{"compound": "rhombohedral HfO3Zn", "space_group": "R-3", "method": "GGA-PBEsol", "elastic stiffness constant C33 [GPa]": 223.1, "elastic stiffness constant C44 [GPa]": 26.81, "Poisson's ratio (Hill)": 0.389, "polycrystalline longitudinal sound velocity [km s⁻¹]": 5.157, "aggregate shear-wave velocity VS [km s⁻¹]": 2.198, "Debye temperature from elastic constants [K]": 328.6}
{"compound": "orthorhombic Ag2Rb2Se4Zr", "space_group": "C222", "method": "GGA-PBEsol", "calculated lowest direct band-gap energy E_dir [eV]": 1.902}